When Fe4Co8InGa3 in Pm-3m is calculated with LDA (remark: doubtful: it includes the strain energy of another functional's geometry), the energy of mixing from FeCo2Ga and FeCo2In in the Fm-3m structure is 8.803 meV/atom.